DFT results

compound & space group & system & functional & remark & formation enthalpy [eV] \\
\hline
Hf$_{2}$N$_{3}$Ti$_{2}$ & No. 2 & neutral antisite hafnium on the titanium sublattice (Hf$_{\mathrm{Ti}}$), vs. pure elements, 35 atoms/cell & HSE & doubtful: it includes the strain energy of another functional's geometry & 0.68 \\
AsGa$_{4}$P$_{3}$ & No. 17 & neutral vacancy on the gallium sublattice (V$_{\mathrm{Ga}}$) (next to 1 As and 3 P), vs. pure elements, 32 atoms/cell & HSE & doubtful: it includes the strain energy of another functional's geometry & 4.91 \\